Relaxed structures from a DFT study of the reaction N-H* + SiH(NMe2)3 → N-SiH(NMe2)2* + HNMe2 (first ligand exchange) on α-cristobalite SiO2(101) with 4.9 NH2 per nm²

They can include metastable forms, forms that only their symmetry keeps from distorting, and reference structures, such as a clean host or a free molecule. Many lattices were held, and may come from another functional. Learned potentials proposed many of the starting structures, and made any amorphous part.

A slab (6 C, 43 H, 11 N, 56 O and 33 Si atoms), relaxed in r2SCAN+rVV10 with the first 40 atoms held:
149
Lattice="12.8567 0 0 -2.0524 12.6918 0 0 0 27.5" pbc="T T F"
H 7.08 2.814 6
H 3.353 5.987 6
H -0.375 9.16 6
H 8.755 12.333 6
H 1.73 0.184 6.474
H 10.859 3.357 6.474
H 7.132 6.53 6.474
H 3.405 9.703 6.474
O 5.86 1.102 7.332
O 2.133 4.275 7.332
O 11.262 7.448 7.332
O 7.535 10.621 7.332
Si 6.589 2.542 7.355
Si 2.862 5.715 7.355
Si -0.866 8.888 7.355
Si 8.264 12.061 7.355
Si 2.254 0.295 7.843
O 9.267 0.518 7.773
Si 11.383 3.467 7.843
O 5.539 3.691 7.773
Si 7.656 6.64 7.843
O 1.812 6.864 7.773
Si 3.929 9.813 7.843
O 10.941 10.037 7.773
O 0 2.816 7.898
O 9.129 5.989 7.898
O 5.402 9.162 7.898
O 1.675 12.335 7.898
Si 5.232 0.017 8.345
O 2.383 1.84 8.29
Si 1.505 3.19 8.345
O 11.512 5.013 8.29
Si 10.634 6.363 8.345
O 7.785 8.186 8.29
Si 6.907 9.536 8.345
O 4.058 11.358 8.29
O 7.806 2.577 8.414
O 4.078 5.75 8.414
O 0.351 8.923 8.414
O 9.481 12.096 8.414
Si 9.105 1.72 8.847
O 10.408 2.675 8.868
Si 5.376 4.893 8.852
O 6.682 5.846 8.868
Si 1.649 8.065 8.853
O 2.955 9.019 8.868
Si 10.779 11.239 8.853
O -0.772 12.192 8.868
O 5.263 0.652 9.826
O 1.535 3.821 9.828
O 10.67 7.009 9.82
O 6.941 10.168 9.827
O 8.91 1.131 10.339
O 5.162 4.331 10.353
O 1.443 7.501 10.355
O 10.571 10.677 10.356
Si 4.645 0.426 11.294
O 0.138 2.186 11.341
Si 0.923 3.601 11.299
O 9.251 5.379 11.307
Si 10.049 6.787 11.288
O 5.545 8.525 11.33
Si 6.325 9.942 11.296
O 1.81 11.702 11.326
O 3.626 1.633 11.628
O -0.097 4.809 11.627
O 9.039 8.002 11.619
O 5.297 11.145 11.624
Si 9.458 1.338 11.846
Si 5.72 4.504 11.862
Si 1.994 7.677 11.867
Si -1.73 10.853 11.867
O 10.926 0.694 12.028
O 7.193 3.859 11.987
O 3.467 7.033 12.006
O -0.26 10.203 12.006
O 9.561 2.902 12.235
O 5.83 6.055 12.308
O 2.106 9.231 12.303
O -1.617 12.406 12.305
O 5.838 0.446 12.387
Si 12.455 1.097 12.412
O 2.118 3.623 12.389
Si 8.716 4.279 12.369
O 11.241 6.797 12.38
Si 4.991 7.439 12.398
O 7.513 9.973 12.393
Si 1.264 10.613 12.394
O 8.447 0.552 12.843
Si 3.424 2.75 12.793
Si -0.308 5.927 12.789
Si 8.826 9.107 12.793
Si 5.099 12.269 12.78
O 4.729 3.712 12.873
O 0.992 6.894 12.876
O 10.125 10.076 12.879
N 8.946 4.931 13.929
N -0.157 1.747 13.973
H 8.769 5.928 14.05
N 5.218 8.106 13.953
N 1.495 11.276 13.951
H -0.345 2.741 14.098
H 5.045 9.103 14.071
H 1.311 12.271 14.071
N 3.179 1.994 14.301
H 7.358 2.234 14.347
N -0.561 5.163 14.294
N 8.572 8.345 14.295
N 4.872 11.521 14.298
H 11.316 5.013 14.526
H 2.203 1.899 14.571
H 7.601 8.254 14.577
H 3.896 11.413 14.563
H 8.135 12.495 14.577
H 9.748 2.145 14.654
H 8.59 4.416 14.725
H 4.85 7.597 14.745
H 1.124 10.763 14.74
H 12.312 1.234 14.755
H 3.758 2.267 15.081
H -0.043 5.494 15.094
H 9.176 8.559 15.074
H 5.427 11.848 15.077
C 6.901 2.382 15.327
H 6.255 3.27 15.265
H 6.254 1.511 15.522
C 8.275 12.145 15.602
H 9.291 11.727 15.687
H 7.577 11.309 15.765
Si 9.562 2.098 16.115
N 7.915 2.551 16.354
N 10.12 0.53 16.552
H -0.329 3.634 16.816
H 10.668 5.294 16.777
N 10.468 3.202 17.078
H 9.018 4.717 17.068
H 12.144 1.946 17.2
C 10.062 4.568 17.342
C 11.864 2.98 17.403
C 7.341 2.717 17.674
H 6.696 3.608 17.715
C 10.223 0.101 17.93
H 6.721 1.852 17.963
H 9.166 12.375 18.147
H 7.43 12.015 18.173
H 8.127 2.835 18.424
H 10.176 4.809 18.41
H 12.055 3.184 18.467
H 10.064 0.946 18.606

A slab (6 C, 43 H, 11 N, 56 O and 33 Si atoms), relaxed in r2SCAN+rVV10 with the first 40 atoms held:
149
Lattice="12.8567 0 0 -2.0524 12.6918 0 0 0 27.5" pbc="T T F"
H 7.08 2.814 6
H 3.353 5.987 6
H -0.375 9.16 6
H 8.755 12.333 6
H 1.73 0.184 6.474
H 10.859 3.357 6.474
H 7.132 6.53 6.474
H 3.405 9.703 6.474
O 5.86 1.102 7.332
O 2.133 4.275 7.332
O 11.262 7.448 7.332
O 7.535 10.621 7.332
Si 6.589 2.542 7.355
Si 2.862 5.715 7.355
Si -0.866 8.888 7.355
Si 8.264 12.061 7.355
Si 2.254 0.295 7.843
O 9.267 0.518 7.773
Si 11.383 3.467 7.843
O 5.539 3.691 7.773
Si 7.656 6.64 7.843
O 1.812 6.864 7.773
Si 3.929 9.813 7.843
O 10.941 10.037 7.773
O 0 2.816 7.898
O 9.129 5.989 7.898
O 5.402 9.162 7.898
O 1.675 12.335 7.898
Si 5.232 0.017 8.345
O 2.383 1.84 8.29
Si 1.505 3.19 8.345
O 11.512 5.013 8.29
Si 10.634 6.363 8.345
O 7.785 8.186 8.29
Si 6.907 9.536 8.345
O 4.058 11.358 8.29
O 7.806 2.577 8.414
O 4.078 5.75 8.414
O 0.351 8.923 8.414
O 9.481 12.096 8.414
Si 9.105 1.717 8.846
O 10.407 2.674 8.867
Si 5.379 4.893 8.855
O 6.681 5.849 8.868
Si 1.65 8.066 8.851
O 2.955 9.02 8.869
Si 10.779 11.239 8.851
O -0.772 12.193 8.867
O 5.255 0.663 9.825
O 1.533 3.846 9.813
O 10.647 6.984 9.836
O 6.938 10.181 9.818
O 8.907 1.094 10.323
O 5.196 4.334 10.367
O 1.449 7.503 10.353
O 10.584 10.676 10.354
Si 4.655 0.446 11.302
O 0.147 2.224 11.338
Si 0.919 3.644 11.284
Si 10.04 6.805 11.32
O 5.569 8.545 11.349
Si 6.333 9.972 11.29
O 1.823 11.723 11.344
O 9.207 5.424 11.4
O -0.1 4.849 11.611
O 9.062 8.052 11.64
O 5.297 11.17 11.61
O 3.631 1.648 11.652
Si 9.477 1.332 11.818
Si 5.743 4.517 11.882
Si 2.009 7.689 11.859
Si -1.707 10.88 11.857
O 10.946 0.684 11.989
O 3.483 7.046 11.997
O -0.243 10.217 12.005
O 9.592 2.906 12.129
O 7.204 3.87 12.083
O 2.136 3.691 12.348
O 5.843 6.072 12.326
O 2.127 9.244 12.29
O -1.573 12.441 12.259
O 5.857 0.475 12.384
Si 12.463 1.111 12.382
Si 8.759 4.26 12.444
O 11.245 6.818 12.402
Si 5.002 7.456 12.403
O 7.532 10.039 12.368
Si 1.28 10.621 12.399
O 8.469 0.573 12.843
Si 3.413 2.792 12.783
Si -0.298 5.952 12.792
Si 8.84 9.176 12.793
Si 5.118 12.291 12.771
O 4.724 3.746 12.895
O 1.009 6.915 12.872
O 10.142 10.139 12.887
N -0.168 1.745 13.955
N 5.209 8.117 13.967
N 1.512 11.264 13.965
H -0.368 2.738 14.072
N 9.013 4.727 14.052
H 5.045 9.118 14.071
H 1.335 12.257 14.102
H 7.083 2.075 14.245
H 8.87 5.727 14.19
N 3.107 2.041 14.294
N -0.49 5.188 14.3
N 8.563 8.465 14.313
N 4.89 11.549 14.288
H 2.116 1.804 14.386
H 7.583 8.339 14.549
H 9.815 2.616 14.598
H 11.417 5.05 14.636
H 3.921 11.443 14.576
H 12.256 1.238 14.718
H 4.79 7.626 14.745
H 1.144 10.741 14.749
H 6.965 4.341 14.849
H 5.55 2.406 15.063
H 3.379 2.558 15.119
H 0.136 5.435 15.051
H 9.095 8.795 15.103
H 5.486 11.815 15.058
C 6.631 2.364 15.194
H 9.663 0.797 15.373
Si 9.194 3.597 15.53
N 7.169 3.68 15.601
H 6.895 1.636 15.959
H 8.689 6.445 16.017
H 10.418 6.783 15.959
C 9.491 0.91 16.447
C 9.639 6.228 16.507
N 9.898 4.807 16.577
H 8.655 0.238 16.726
H 5.455 4.308 16.669
N 9.215 2.284 16.78
C 6.527 4.161 16.836
H 10.377 0.523 16.985
H 6.984 5.101 17.148
H 11.899 5.106 17.17
H 11.263 3.469 17.44
C 11.008 4.529 17.466
H 9.586 6.648 17.523
H 6.663 3.42 17.621
C 8.935 2.413 18.188
H 8.046 1.831 18.499
H 8.772 3.458 18.458
H 10.782 4.807 18.508
H 9.771 2.039 18.806

A slab (6 C, 43 H, 11 N, 56 O and 33 Si atoms), relaxed in r2SCAN+rVV10 with the first 40 atoms held:
149
Lattice="12.8567 0 0 -2.0524 12.6918 0 0 0 27.5" pbc="T T F"
H 7.08 2.814 6
H 3.353 5.987 6
H -0.375 9.16 6
H 8.755 12.333 6
H 1.73 0.184 6.474
H 10.859 3.357 6.474
H 7.132 6.53 6.474
H 3.405 9.703 6.474
O 5.86 1.102 7.332
O 2.133 4.275 7.332
O 11.262 7.448 7.332
O 7.535 10.621 7.332
Si 6.589 2.542 7.355
Si 2.862 5.715 7.355
Si -0.866 8.888 7.355
Si 8.264 12.061 7.355
Si 2.254 0.295 7.843
O 9.267 0.518 7.773
Si 11.383 3.467 7.843
O 5.539 3.691 7.773
Si 7.656 6.64 7.843
O 1.812 6.864 7.773
Si 3.929 9.813 7.843
O 10.941 10.037 7.773
O 0 2.816 7.898
O 9.129 5.989 7.898
O 5.402 9.162 7.898
O 1.675 12.335 7.898
Si 5.232 0.017 8.345
O 2.383 1.84 8.29
Si 1.505 3.19 8.345
O 11.512 5.013 8.29
Si 10.634 6.363 8.345
O 7.785 8.186 8.29
Si 6.907 9.536 8.345
O 4.058 11.358 8.29
O 7.806 2.577 8.414
O 4.078 5.75 8.414
O 0.351 8.923 8.414
O 9.481 12.096 8.414
Si 9.105 1.716 8.846
O 10.407 2.673 8.867
Si 5.379 4.893 8.857
O 6.681 5.849 8.867
Si 1.649 8.066 8.85
O 2.955 9.019 8.868
Si 10.779 11.239 8.851
O -0.772 12.193 8.867
O 5.253 0.663 9.824
O 1.53 3.847 9.813
O 10.647 6.984 9.835
O 6.947 10.181 9.817
O 8.908 1.093 10.322
O 5.205 4.335 10.371
O 1.439 7.504 10.35
O 10.581 10.677 10.353
Si 4.649 0.449 11.3
O 0.147 2.228 11.344
Si 0.919 3.648 11.286
Si 10.038 6.81 11.32
O 5.56 8.549 11.334
Si 6.33 9.973 11.284
O 1.808 11.73 11.34
O 9.202 5.43 11.402
O -0.102 4.853 11.613
O 9.061 8.058 11.636
O 5.298 11.177 11.592
O 3.633 1.657 11.65
Si 9.473 1.333 11.818
Si 5.74 4.528 11.889
Si 1.999 7.694 11.856
Si -1.714 10.882 11.858
O 10.943 0.689 11.994
O 3.473 7.048 11.983
O -0.251 10.216 12.007
O 9.588 2.909 12.12
O 7.2 3.885 12.119
O 2.139 3.7 12.345
O 5.83 6.084 12.327
O 2.121 9.25 12.282
O -1.577 12.444 12.258
O 5.849 0.469 12.385
Si 12.462 1.114 12.387
Si 8.766 4.266 12.448
O 11.242 6.822 12.403
Si 4.986 7.468 12.394
O 7.518 10.031 12.374
Si 1.272 10.625 12.397
O 8.461 0.575 12.841
Si 3.412 2.798 12.785
Si -0.301 5.955 12.795
Si 8.833 9.175 12.795
Si 5.113 12.288 12.761
O 4.725 3.75 12.904
O 1.003 6.922 12.873
O 10.131 10.144 12.886
N -0.165 1.744 13.96
N 5.173 8.146 13.952
H 5.026 9.15 14.046
N 1.507 11.271 13.961
H -0.361 2.737 14.082
N 9.038 4.721 14.057
H 1.328 12.263 14.098
H 8.895 5.719 14.204
N 3.101 2.043 14.292
N -0.492 5.189 14.303
N 8.558 8.461 14.313
N 4.885 11.529 14.271
H 2.108 1.809 14.384
H 7.161 1.638 14.65
H 9.818 2.584 14.598
H 6.958 4.011 14.557
H 11.413 5.028 14.623
H 7.58 8.355 14.568
H 3.918 11.441 14.568
H 12.266 1.235 14.725
H 4.735 7.667 14.728
H 1.143 10.748 14.747
H 5.497 11.765 15.038
H 5.539 2.211 15.078
H 3.375 2.557 15.12
H 0.113 5.458 15.063
H 9.12 8.75 15.098
H 9.684 0.758 15.416
C 6.586 2.197 15.386
N 7.131 3.567 15.459
Si 9.17 3.564 15.514
H 8.781 6.46 15.971
H 10.525 6.708 16.024
H 5.375 4.429 16.27
H 6.694 1.717 16.358
C 9.413 0.879 16.469
C 6.447 4.376 16.484
H 6.864 5.384 16.493
C 9.685 6.189 16.515
N 9.871 4.756 16.587
H 8.538 0.227 16.666
N 9.142 2.259 16.772
H 10.233 0.473 17.089
H 11.856 4.971 17.259
H 11.138 3.366 17.517
H 6.598 3.92 17.461
C 10.93 4.436 17.524
H 9.591 6.603 17.53
C 8.731 2.409 18.145
H 7.789 1.87 18.371
H 8.588 3.463 18.392
H 10.673 4.734 18.553
H 9.485 2.006 18.843

A slab (6 C, 43 H, 11 N, 56 O and 33 Si atoms), relaxed in r2SCAN+rVV10 with the first 40 atoms held:
149
Lattice="12.8567 0 0 -2.0524 12.6918 0 0 0 27.5" pbc="T T F"
H 7.08 2.814 6
H 3.353 5.987 6
H -0.375 9.16 6
H 8.755 12.333 6
H 1.73 0.184 6.474
H 10.859 3.357 6.474
H 7.132 6.53 6.474
H 3.405 9.703 6.474
O 5.86 1.102 7.332
O 2.133 4.275 7.332
O 11.262 7.448 7.332
O 7.535 10.621 7.332
Si 6.589 2.542 7.355
Si 2.862 5.715 7.355
Si -0.866 8.888 7.355
Si 8.264 12.061 7.355
Si 2.254 0.295 7.843
O 9.267 0.518 7.773
Si 11.383 3.467 7.843
O 5.539 3.691 7.773
Si 7.656 6.64 7.843
O 1.812 6.864 7.773
Si 3.929 9.813 7.843
O 10.941 10.037 7.773
O 0 2.816 7.898
O 9.129 5.989 7.898
O 5.402 9.162 7.898
O 1.675 12.335 7.898
Si 5.232 0.017 8.345
O 2.383 1.84 8.29
Si 1.505 3.19 8.345
O 11.512 5.013 8.29
Si 10.634 6.363 8.345
O 7.785 8.186 8.29
Si 6.907 9.536 8.345
O 4.058 11.358 8.29
O 7.806 2.577 8.414
O 4.078 5.75 8.414
O 0.351 8.923 8.414
O 9.481 12.096 8.414
Si 9.104 1.717 8.849
Si 1.645 8.066 8.842
Si 10.78 11.24 8.845
O 10.407 2.675 8.868
Si 5.374 4.894 8.851
O 6.683 5.843 8.868
O 2.956 9.014 8.869
O -0.772 12.194 8.866
O 5.282 0.652 9.827
O 1.553 3.836 9.82
O 6.985 10.159 9.832
O 10.65 6.942 9.857
O 8.91 1.113 10.336
O 1.388 7.496 10.328
O 10.585 10.66 10.337
O 5.141 4.352 10.357
Si 4.685 0.408 11.301
O 0.141 2.202 11.3
Si 0.944 3.606 11.291
O 5.615 8.487 11.3
Si 6.382 9.915 11.304
O 1.848 11.686 11.313
Si 10.074 6.758 11.355
O 9.248 5.373 11.466
O 3.667 1.611 11.65
O -0.059 4.818 11.642
O 5.355 11.119 11.626
O 9.098 8.001 11.683
Si 9.487 1.297 11.836
O 3.471 6.987 11.835
Si 2.003 7.662 11.809
Si -1.684 10.865 11.829
O 7.182 3.856 11.94
Si 5.714 4.511 11.86
O 10.963 0.66 11.975
O -0.225 10.187 11.961
O 9.59 2.866 12.215
O -1.538 12.428 12.221
O 5.821 6.058 12.346
Si 4.949 7.434 12.329
O 2.148 9.21 12.255
O 5.879 0.406 12.393
Si 12.487 1.086 12.353
O 2.134 3.596 12.384
Si 8.693 4.195 12.426
O 11.276 6.766 12.443
O 7.534 9.919 12.44
Si 1.298 10.587 12.367
Si 3.443 2.734 12.803
Si -0.252 5.92 12.824
Si 8.899 9.13 12.842
Si 5.145 12.239 12.788
O 8.492 0.525 12.859
O 4.737 3.712 12.88
O 1.05 6.891 12.863
O 10.16 10.148 12.861
N -0.133 1.716 13.926
N 4.918 8.158 13.878
H 4.975 9.176 13.922
N 1.514 11.231 13.933
H -0.37 2.698 14.059
N 8.74 4.577 14.087
H 1.328 12.224 14.063
N 3.194 1.99 14.315
N -0.399 5.2 14.349
N 4.903 11.477 14.291
H 8.137 5.345 14.391
N 8.802 8.532 14.424
H 6.72 2.713 14.512
H 4.17 7.856 14.492
H 2.218 1.87 14.572
H 3.947 11.436 14.627
H 12.33 1.177 14.687
H 8.185 7.761 14.657
H 1.138 10.709 14.714
H 10.091 2.482 14.863
H 11.58 5.098 14.85
H 9.69 8.407 14.891
H 0.394 5.212 14.972
H 5.576 11.579 15.034
H 3.758 2.274 15.102
H 5.579 5.061 15.084
H 6.259 7.297 15.095
Si 9.254 3.584 15.393
H 6.855 1.293 15.565
C 6.769 2.39 15.554
N 6.674 6.697 15.816
H 5.813 2.653 16.032
C 5.737 5.599 16.022
N 7.866 3.035 16.251
H 4.755 5.945 16.395
H 9.107 6.163 16.439
N 10.302 4.44 16.46
H 11.633 2.842 16.706
H 6.151 4.895 16.749
H 7.474 8.347 16.835
C 9.918 5.72 17.023
H 10.77 6.416 17.021
C 6.814 7.497 17.027
C 11.373 3.791 17.183
H -0.583 4.422 17.194
H 5.848 7.883 17.396
C 7.946 2.636 17.639
H 8.097 1.549 17.76
H 7.252 6.89 17.825
H 8.767 3.152 18.141
H 9.571 5.626 18.065
H 7.015 2.892 18.167
H 11.109 3.584 18.233

A slab (6 C, 43 H, 11 N, 56 O and 33 Si atoms), relaxed in r2SCAN+rVV10 with the first 40 atoms held:
149
Lattice="12.8567 0 0 -2.0524 12.6918 0 0 0 27.5" pbc="T T F"
H 7.08 2.814 6
H 3.353 5.987 6
H -0.375 9.16 6
H 8.755 12.333 6
H 1.73 0.184 6.474
H 10.859 3.357 6.474
H 7.132 6.53 6.474
H 3.405 9.703 6.474
O 5.86 1.102 7.332
O 2.133 4.275 7.332
O 11.262 7.448 7.332
O 7.535 10.621 7.332
Si 6.589 2.542 7.355
Si 2.862 5.715 7.355
Si -0.866 8.888 7.355
Si 8.264 12.061 7.355
Si 2.254 0.295 7.843
O 9.267 0.518 7.773
Si 11.383 3.467 7.843
O 5.539 3.691 7.773
Si 7.656 6.64 7.843
O 1.812 6.864 7.773
Si 3.929 9.813 7.843
O 10.941 10.037 7.773
O 0 2.816 7.898
O 9.129 5.989 7.898
O 5.402 9.162 7.898
O 1.675 12.335 7.898
Si 5.232 0.017 8.345
O 2.383 1.84 8.29
Si 1.505 3.19 8.345
O 11.512 5.013 8.29
Si 10.634 6.363 8.345
O 7.785 8.186 8.29
Si 6.907 9.536 8.345
O 4.058 11.358 8.29
O 7.806 2.577 8.414
O 4.078 5.75 8.414
O 0.351 8.923 8.414
O 9.481 12.096 8.414
Si 1.65 8.067 8.849
Si 9.104 1.719 8.854
O 10.409 2.673 8.867
Si 5.376 4.892 8.852
O 6.682 5.845 8.868
O 2.955 9.019 8.868
Si 10.779 11.239 8.85
O -0.773 12.193 8.868
O 5.268 0.656 9.824
O 1.533 3.829 9.824
O 10.665 6.999 9.825
O 6.943 10.167 9.827
O 1.443 7.495 10.346
O 10.574 10.668 10.348
O 8.904 1.15 10.355
O 5.164 4.326 10.352
Si 4.666 0.407 11.295
O 0.174 2.15 11.321
Si 0.936 3.578 11.297
O 9.291 5.338 11.322
Si 10.067 6.76 11.299
O 5.56 8.51 11.327
Si 6.338 9.929 11.299
O 1.853 11.67 11.314
O 3.631 1.597 11.647
O 5.313 11.131 11.637
O -0.109 4.755 11.658
O 9.041 7.954 11.655
Si 9.463 1.317 11.866
Si 5.731 4.49 11.859
Si 2.008 7.662 11.852
Si -1.715 10.833 11.854
O 10.938 0.677 11.999
O 7.206 3.846 11.972
O 3.482 7.017 11.975
O -0.241 10.191 11.977
O 9.568 2.87 12.31
O 5.841 6.039 12.312
O 2.114 9.21 12.309
O -1.608 12.383 12.307
O 5.862 0.436 12.382
Si 12.464 1.076 12.391
O 2.139 3.608 12.375
Si 8.725 4.252 12.381
O 11.269 6.778 12.378
Si 5 7.424 12.389
O 7.531 9.951 12.389
Si 1.279 10.601 12.389
Si 3.439 2.732 12.794
Si -0.285 5.903 12.796
Si 8.838 9.086 12.808
Si 5.112 12.254 12.796
O 8.47 0.523 12.875
O 4.745 3.691 12.87
O 1.017 6.863 12.853
O 10.144 10.048 12.861
N -0.167 1.742 13.949
N 8.93 4.916 13.943
N 5.203 8.087 13.949
N 1.482 11.268 13.945
H 1.377 12.278 14.029
H -0.275 2.748 14.065
H 8.731 5.91 14.056
H 5.02 9.082 14.073
N 3.187 1.99 14.312
N -0.489 5.167 14.325
N 8.592 8.375 14.331
N 4.851 11.502 14.305
H 2.205 1.87 14.548
H 11.399 4.919 14.514
H 7.622 8.295 14.621
H -0.992 8.477 14.618
H 3.871 11.391 14.557
H 12.276 1.261 14.736
H 8.548 4.402 14.726
H 4.844 7.568 14.739
H 0.979 10.816 14.708
H 1.758 8.436 14.859
H 10.87 10.899 15.038
H 3.705 2.342 15.103
H -0.113 5.687 15.112
H 9.213 8.583 15.104
H 5.404 11.794 15.096
H -0.852 12.199 15.425
H 2.348 6.916 15.533
H 10.428 6.453 15.758
C 1.906 7.889 15.793
C -1.373 11.323 15.838
Si -0.724 8.66 16.061
N -0.422 10.336 16.323
H 2.64 8.447 16.399
N 0.647 7.721 16.497
H 10.813 11.676 16.64
C 10.192 6.824 16.758
H 9.097 6.835 16.852
N 10.734 8.158 16.938
H 1.048 11.687 16.987
C 0.453 10.841 17.361
H 10.582 6.105 17.499
H 1.176 6.017 17.621
H 1.142 10.058 17.687
C 0.784 7.034 17.763
C 10.344 8.769 18.192
H 9.251 8.871 18.25
H -0.105 11.198 18.243
H -0.184 6.957 18.261
H 10.782 9.765 18.279
H 1.476 7.556 18.446
H 10.663 8.177 19.067

A slab (6 C, 43 H, 11 N, 56 O and 33 Si atoms), relaxed in r2SCAN+rVV10 with the first 40 atoms held:
149
Lattice="12.8567 0 0 -2.0524 12.6918 0 0 0 27.5" pbc="T T F"
H 7.08 2.814 6
H 3.353 5.987 6
H -0.375 9.16 6
H 8.755 12.333 6
H 1.73 0.184 6.474
H 10.859 3.357 6.474
H 7.132 6.53 6.474
H 3.405 9.703 6.474
O 5.86 1.102 7.332
O 2.133 4.275 7.332
O 11.262 7.448 7.332
O 7.535 10.621 7.332
Si 6.589 2.542 7.355
Si 2.862 5.715 7.355
Si -0.866 8.888 7.355
Si 8.264 12.061 7.355
Si 2.254 0.295 7.843
O 9.267 0.518 7.773
Si 11.383 3.467 7.843
O 5.539 3.691 7.773
Si 7.656 6.64 7.843
O 1.812 6.864 7.773
Si 3.929 9.813 7.843
O 10.941 10.037 7.773
O 0 2.816 7.898
O 9.129 5.989 7.898
O 5.402 9.162 7.898
O 1.675 12.335 7.898
Si 5.232 0.017 8.345
O 2.383 1.84 8.29
Si 1.505 3.19 8.345
O 11.512 5.013 8.29
Si 10.634 6.363 8.345
O 7.785 8.186 8.29
Si 6.907 9.536 8.345
O 4.058 11.358 8.29
O 7.806 2.577 8.414
O 4.078 5.75 8.414
O 0.351 8.923 8.414
O 9.481 12.096 8.414
Si 9.106 1.72 8.847
O 10.408 2.676 8.867
Si 5.376 4.893 8.853
O 6.682 5.846 8.867
Si 1.649 8.065 8.853
O 2.955 9.019 8.868
Si 10.778 11.238 8.853
O -0.773 12.192 8.868
O 5.261 0.654 9.825
O 1.535 3.827 9.824
O 10.669 6.998 9.824
O 6.932 10.174 9.826
O 8.916 1.13 10.338
O 5.171 4.33 10.355
O 1.446 7.498 10.354
O 10.572 10.672 10.354
Si 4.651 0.42 11.295
O 0.145 2.184 11.331
Si 0.928 3.601 11.297
O 9.262 5.373 11.339
Si 10.058 6.78 11.296
O 5.565 8.508 11.325
Si 6.327 9.936 11.298
O 1.819 11.693 11.322
O 3.624 1.619 11.637
O -0.096 4.803 11.635
O 9.045 7.996 11.62
O 5.285 11.119 11.65
Si 9.466 1.325 11.845
Si 5.732 4.497 11.864
Si 2.004 7.672 11.864
Si -1.722 10.847 11.861
O 10.937 0.683 12.018
O 7.205 3.854 11.994
O 3.477 7.028 11.996
O -0.253 10.193 11.991
O 9.573 2.886 12.248
O 5.838 6.046 12.317
O 2.114 9.225 12.302
O -1.602 12.401 12.295
O 5.846 0.444 12.382
Si 12.466 1.091 12.398
O 2.127 3.625 12.38
Si 8.729 4.262 12.39
O 11.256 6.802 12.381
Si 5 7.432 12.395
O 7.525 9.972 12.384
Si 1.269 10.606 12.39
O 8.455 0.537 12.834
Si 3.428 2.747 12.792
Si -0.298 5.926 12.793
Si 8.835 9.104 12.788
Si 5.1 12.261 12.792
O 4.737 3.702 12.87
O 1.008 6.886 12.875
O 10.133 10.075 12.879
N 1.487 11.27 13.946
N -0.139 1.739 13.96
N 8.964 4.883 13.961
N 5.221 8.103 13.951
H -0.352 2.726 14.098
H 8.763 5.869 14.112
H 5.056 9.101 14.07
H 1.315 12.266 14.071
N 3.179 2.002 14.307
H 7.26 2.224 14.327
N -0.554 5.171 14.302
N 8.585 8.339 14.293
N 4.899 11.559 14.332
H 11.32 5.04 14.536
H 7.609 8.222 14.55
H 8.371 12.346 14.491
H 2.198 1.89 14.555
H 3.927 11.437 14.605
H 12.365 1.207 14.746
H 9.765 1.987 14.715
H 8.645 4.329 14.75
H 4.84 7.598 14.741
H 1.127 10.756 14.739
H 3.72 2.329 15.095
H -0.034 5.508 15.099
H 9.144 8.625 15.082
H 7.567 10.922 15.14
H 5.442 11.991 15.076
H 6.287 3.409 15.205
C 6.818 2.452 15.299
C 8.096 11.842 15.42
H 6.072 1.668 15.51
H 9.019 11.547 15.95
Si 9.343 1.724 16.105
N 9.294 0.005 16.227
N 7.84 2.526 16.332
H 11.474 4.178 16.983
H 9.708 4.34 17.054
H 6.186 11.142 17.178
H 12.486 1.947 17.287
N 10.404 2.374 17.298
C 6.755 12.049 17.43
C 10.561 3.804 17.475
H 11.416 0.562 17.602
C 7.299 2.885 17.627
H 6.855 3.891 17.598
C 11.55 1.631 17.779
H 6.506 2.19 17.946
H 8.147 0.03 17.984
H 7.571 11.744 18.106
H 8.085 2.877 18.385
H 10.633 4.063 18.542
H 11.688 1.779 18.86
